rev-vdW-DF2 run on Hf(HI)(NH)I3 adsorbed on the Hf/N termination of HfN(100) (remark: the program warned about an electronic state; some starts fell apart, so it may be short-lived) finished: Hf–N bond length in the adsorbate = 1.98 Å, N–H bond length in the adsorbate = 1.02 Å